DFT results

When the pre-reaction complex of the gas-phase reaction SiCl3(CH2CH2CH3) + Si(OOH)(OSiH3)3 → Si(OSiH3)3(OOSiCl2(CH2CH2CH3)) + HCl (singlet; second reactant: a molecular model of a hydroperoxide; surface modeled: silica) is calculated with r2SCAN-D4//ωB97X-D3(BJ) (remark: not checked against measurements), the enthalpy at 298 K relative to the separated reactants is -24.1 kJ/mol.
When the product complex of the gas-phase silylation TiCpCl3 + SiH4 → Ti(SiH3)Cl3 + CpH (singlet) is calculated with PBE0-D3(BJ)//ωB97X-D3(BJ) (remark: not checked against measurements), the enthalpy at 298 K relative to the separated reactants is 150.4 kJ/mol.
We ran r2SCAN-D4//ωB97X-D3(BJ) on the product complex (PC) for the abstraction TiCl4(g) + CH3(g) → TiCl3(g) + CH3Cl(g) (doublet) (remark: not checked against measurements) and found that its enthalpy at 298 K relative to the separated reactants is 17.5 kJ/mol.
When the product complex for the gas-phase ligand-exchange reaction Zn(C2H5)2 + AlH3 → ZnH(C2H5) + AlH2(C2H5) (singlet) is calculated with PW6B95-D3(BJ)//ωB97X-D3(BJ) (remark: not checked against measurements), the enthalpy at 298 K relative to the separated reactants is -127.2 kJ/mol.
We ran r2SCAN-D4//ωB97X-D3(BJ) on the association complex formed by Rh(CH2CHCH2)(CO)2 and BH3 in the gas phase before they exchange ligands to yield RhH(CO)2 and BH2CH2CHCH2 (singlet) (remark: not checked against measurements) and found that its enthalpy at 298 K relative to the separated reactants is -56.9 kJ/mol.
When the reactant complex of the gas-phase protolysis Cu(iPr-amd) + HI → CuI + HiPr-amd (singlet; HiPr-amd: N,N'-diisopropylacetamidine, iPr-amd: N,N'-diisopropylacetamidinate) is calculated with r2SCAN-D4//ωB97X-D3(BJ) (remark: not checked against measurements), the enthalpy at 298 K relative to the separated reactants is -152.3 kJ/mol.
When the product complex of the gas-phase silylation Al(C2H5)3 + Si2H6 → Al(C2H5)2(SiH3) + SiH3CH2CH3 (singlet) is calculated with r2SCAN-D4//ωB97X-D3(BJ) (remark: not checked against measurements), the enthalpy at 298 K relative to the separated reactants is -37.8 kJ/mol.
We ran PBE0-D3(BJ)//ωB97X-D3(BJ) on an intermediate complex in the ligand exchange TiF4 + AlH3 → TiHF3 + AlH2F in the gas phase (singlet, with both the old and the new bonds) (remark: not checked against measurements) and found that its enthalpy at 298 K relative to the separated reactants is -87.5 kJ/mol.